r2SCAN meta-GGA run on ordered In0.5Ga0.5Sb (space group P3m1) finished: formation energy = -0.20 eV per atom
PET-OMAD-S (machine-learned potential) run on Nb3 Te1 (space group Pm-3n) finished: formation energy = -0.23 eV per atom
HSE06 hybrid DFT run on Al3 Ga1 La1 (space group I4mm) finished: formation energy = -0.49 eV per atom
optB88-vdW run on Au1 Cu1 In2 Te4 (space group I-42m) finished: formation energy = -0.19 eV per atom